When a Si dopant on a Zr site paired with a Ti dopant on a Zr site in baddeleyite (ZrO2) (charge +1, spin 1/2, about C1 symmetry, nucleus: Zr with 7 O at 2.04 to 2.27 Å, 2.24 Å from the atom with the most spin) is calculated with PBEsol on HSE06 geometries (remark: a lower, rearranged state exists), the quadrupolar coupling constant of ⁹¹Zr is 18.8 MHz and the Voronoi spin population of the atom is -0.003 electrons.

We ran HSE06 on N on O's site next to Y on Hf's site in HfZrO4 (Pc) (polar orthorhombic phase, Hf and Zr in alternate (001) planes, charge +3, spin 1/2, on the O site with 2 Hf and 1 Zr at a mean 2.11 Å, about C1 symmetry, nucleus: Zr with 6 O at 1.99 to 2.24 Å and 1 N at 2.26 Å, 2.26 Å from the atom with the most spin) and found that its quadrupolar coupling constant of ⁹¹Zr is 55.6 MHz, its η is 0.34, its Voronoi spin population of the atom is 0.019 electrons, its net s-electron spin within the atom's projector augmented-wave sphere is 0.001 electrons, its site-projected net spin of p character (PAW sphere) is 0.002 electrons and its d contribution to the site's PAW-sphere spin magnetisation is 0.009 electrons.